First-principles data

DFT-r2SCAN gives Ga4PN3 [Pm-3m] (remark: doubtful: the cell and its end members may not have kept one structure) an energy of mixing from GaN and GaP in the Fm-3m structure of 407.2 meV/atom.